- In4GeS3 in Pmmn: SG4 density of states within about 0.4 eV of the Fermi energy 0.238 states/eV per atom
- BaAuSn in P6<sub>3</sub>/mmc, bismuth dopant on a tin site, 1 of 8 replaced: OFR2 (remark: doubtful: it includes the strain energy of another functional's geometry) substitution energy E<sub>sub</sub> -0.43 eV
- Ti<sub>5</sub>Ge<sub>3</sub> in P6<sub>3</sub>/mcm: MS0 density of states within about 0.4 eV of the Fermi energy 0.632 states/eV per atom
- ordered NiSi<sub>0.5</sub>Ge<sub>0.5</sub> in P2<sub>1</sub>: OFR2 (remark: doubtful: it includes the strain energy of another functional's geometry) mixing energy relative to NiSi and NiGe in the P213 structure 21.63 meV/atom
- Cs<sub>2</sub>Ge<sub>3</sub>Te<sub>5</sub> (010) surface in C2/m, slab thickness = 6.5 Å: r2SCAN vacuum work function 4.10 eV
- Ta<sub>5</sub>Nb<sub>4</sub>Pd in P4/mmm: SevenNet-0 (machine-learned potential) K<sub>0</sub> 194 GPa
- Mg<sub>14</sub>YSn in P-6m2: r2SCAN density of states within about 0.4 eV of the Fermi energy 0.478 states/eV per atom
- Hf<sub>2</sub>ZrW<sub>3</sub>C<sub>6</sub> in C2/m: PBEsol density of states within about 0.4 eV of the Fermi energy 0.282 states/eV per atom
- CoPtNi<sub>2</sub> in I-4m2: MACE-MPA-0 (machine-learned potential) shear modulus (VRH average) 109.0 GPa, Hill Young's modulus E<sub>H</sub> 281.5 GPa, C<sub>11</sub> 327.7 GPa, C<sub>12</sub> 172.2 GPa, C<sub>13</sub> 172.5 GPa, C<sub>33</sub> 329.1 GPa
- HfRhCuAl in F-43m, Sc substituting for Hf, 1 in 8: SG4 density of states within about 0.4 eV of the Fermi energy 0.564 states/eV per atom
- Sn<sub>3</sub>Ge<sub>7</sub>Si<sub>2</sub> in Cm, arsenic dopant on a germanium site (site 3 of 7), 1 of 21 replaced: r2SCAN density of states within about 0.4 eV of the Fermi energy 0.152 states/eV per atom
- phi-AgIn<sub>2</sub> in I4/mcm, cadmium dopant on a silver site, 12.5% Cd doping: PBEsol+SOC density of states within about 0.4 eV of the Fermi energy 0.381 states/eV per atom
- Fe<sub>15</sub>Ni in Pm-3m, neutral iron vacancy (site 4 of 4), Ni-rich case, periodic cell with 32 atoms: PET-OMat-S (machine-learned potential) defect formation energy 2.12 eV
- Ta<sub>6</sub>Ru<sub>7</sub> (10-11) surface in R-3m, slab thickness = 13.1 Å: HISS vacuum work function 4.14 eV
- ordered K<sub>0.5</sub>Na<sub>1.5</sub>O in Imma: r2SCAN formation energy per atom -1.26 eV/atom
- Hf<sub>2</sub>TiO<sub>6</sub> (001) surface in P4<sub>2</sub>/mnm, slab thickness = 14.0 Å: HISS E<sub>vac</sub> − E<sub>CBM</sub> 1.39 eV
- Pt<sub>5</sub>S<sub>2</sub>Se<sub>6</sub>Te<sub>2</sub> in Cm, neutral platinum vacancy (next to 4 Se and 2 Te), 30-atom supercell: rVV10 density of states within about 0.4 eV of the Fermi energy 0.364 states/eV per atom
- CaCu<sub>2</sub>Al (11-20) surface in R3m, slab thickness = 4.2 Å: HSE06 (remark: doubtful: it includes the strain energy of another functional's geometry) surface energy γ 1.02 J/m^2
- Pd<sub>2</sub>AuCu<sub>2</sub>, slab model of the (001) surface, approximately 9 Å in thickness, {110}-oriented in the parent tetragonal frame, nickel in place of the outermost palladium: HSE06 density of states within about 0.2 eV of the Fermi energy 0.305 states/eV per atom, spin polarization near E<sub>F</sub> -6.64 %, largest local magnetic moment (spin contribution) 1.005 μB
- 2H delafossite YCuO<sub>2</sub>, zinc dopant on a copper site, 1 of 8 replaced: DD-r²SCANH calculated widest DOS gap near the Fermi level E<sub>F</sub> 2.243 eV, net μ<sub>spin</sub> per cell 1 μB, largest local magnetic moment (spin contribution) 0.185 μB [experiment: undoped YCuO2 (phase not stated): optical gap 3.5 eV]
- Pt3Ag2 in P1, neutral Pt vacancy (site 2 of 6), 30-atom cell, Pt-rich: MS-B86bl (remark: doubtful: it includes the strain energy of another functional's geometry) defect formation energy 1.37 eV
- ordered GaTe<sub>0.25</sub>S<sub>0.75</sub> in Cm: r²SCAN+D3(BJ) calculated lowest direct band-gap energy E<sub>dir</sub> 1.553 eV
- InGa<sub>2</sub>N<sub>2</sub>As (010) surface in Imm2, slab thickness = 7.3 Å: vdW-DF-cx calculated energy gap 0.00 eV
- Hf<sub>6</sub>In<sub>5</sub>Sb in Cmmm: r2SCAN density of states within about 0.4 eV of the Fermi energy 0.546 states/eV per atom
- Ba<sub>2</sub>Ir<sub>3</sub>AgSn<sub>4</sub> in C222, aluminum dopant on a tin site (site 1 of 3), 1 of 12 replaced: r²SCAN+SOC density of states within about 0.4 eV of the Fermi energy 0.656 states/eV per atom
- Mn<sub>2</sub>GeO<sub>4</sub>, slab model of the (010) surface, around 14 angstroms thick, outermost manganese swapped out for magnesium: r2SCAN largest local magnetic moment (spin contribution) 4.316 μB
- SrPdZnSn<sub>2</sub> (100) surface in P4/nmm, slab thickness = 4.5 Å: MACE-MPA-0 (machine-learned potential) surface energy γ 0.67 J/m^2
- ScSeCl in Pmmn, 2D slab, 2-layer-thick film: HSE06+D3 conduction-band effective mass 1.90 m_e
- Al6 Ir1 Ni1 Ru4 in No. 99, neutral point defect V_Ru (site 4 of 4), 48-atom simulation cell: r2SCAN average outward breathing displacement of the defect's nearest neighbours -0.012 Å, maximum host-atom displacement 0.034 Å
- KBr<sub>2</sub>Cl in Cm: PBEsol a 9.970 Å, b lattice parameter 4.765 Å, cell length c 6.239 Å
- MgLuScB<sub>6</sub> in P-6m2: r2SCAN K<sub>0</sub> 176 GPa
- Ra<sub>2</sub>LuMoO<sub>6</sub> in Fm-3m: r2SCAN formation energy per atom -3.00 eV/atom